Simulation summary

* HfTa2C2 (hafnium tantalum carbide) [Immm, No. 71], (103) surface plane: DFT (r2SCAN) surface energy 2.24 J/m2
* Bi2(SeO3)2(SeO4) [C2/c, No. 15], Sn replacing Bi: r²SCAN, against HSE06's band edges defect's donor level, below the conduction-band bottom 2.56 eV, defect's acceptor level, above the valence-band top 2.43 eV, defect's deepest level, from the nearer band edge 2.43 eV
* Cr5B6 (chromium boride) [Cmmm, No. 65]: DFT (r2SCAN) density 6.04 g/cm³, energy above competing phases 13 meV/atom, cohesive energy 5.35 eV/atom, states at Fermi level 0.48 per eV per atom
* beta-MoNi4: DFT (r2SCAN) density 9.70 g/cm³, energy above competing phases 6 meV/atom, cohesive energy 4.89 eV/atom, states at Fermi level 1.06 per eV per atom
* HgAs2 (mercury arsenide) [P-3m1, No. 164]: r²SCAN+D4 density 7.09 g/cm³, energy above competing phases 24 meV/atom
* (H3O)MgZr2(HSO4)(SO4)5·3H2O [P1, No. 1]: r²SCAN+rVV10 magnetic moment 0.00 μB/atom
* Y3Pt5 [P-62m], (10-11) surface: DFT (r2SCAN) surface energy 1.49 J/m2
* WO(SO4)2 [P2_1/c, No. 14]: hybrid DFT (HSE06) calculated band gap 3.67 eV
* Al7V24BO72 [P-1, No. 2]: hybrid DFT (HSE06) calculated band gap 3.69 eV
* YOS(100) slab [Cmce, No. 64]: DFT (r2SCAN) surface energy 0.86 J/m2
* C54 TiSi2(111) slab: DFT (PBEsol) work function 4.54 eV [experiment: TiSi2 (Fddd): work function 3.95 eV]
* AgGaAl2 intermetallic [R-3m, No. 166]: DFT (r2SCAN) shear modulus 31 GPa, Young's modulus 83 GPa